At the TASK level, an O vacancy with 2 N in place of 2 O beside it near the interface of monoclinic HfO2(001) on amorphous SiO2 (z = 0.7 Å into m-HfO₂, with z = 0 at interface 1) (remark: one site in one model; shallow levels aren't counted; involves a charge at which two N have bonded as N2 or its anion; the defect moves or rebonds away from this site; a nearby site is lower; a lower state of another sort isn't counted; includes a wider rearrangement of the stack; a more oxidized form may be more stable) shows a stable charge state (EF at VBM of monoclinic HfO₂) of 6 e and a stable charge with the Fermi level at the CBM of monoclinic HfO₂ of -2 e.